Calculated properties

a T-phase (P4mm) PbZr₀.₅Ti₀.₅O₃ (001) layer between two grounded Al (001) contacts (16 cation planes thick, ending in (Zr,Ti)O2 below and PbO above, ordered alloy, fcc Al strained to fit the film, abrupt single-domain model) was studied in TASK on r²SCAN+rVV10 geometries (remark: not checked against measurements; an electrode reconstructed; carriers spilled into the film in r2SCAN+rVV10, so barriers and fields reflect a pinned band edge, not the interface), where its average electron barrier of the two contacts, poled up minus poled down equals -0.78 eV.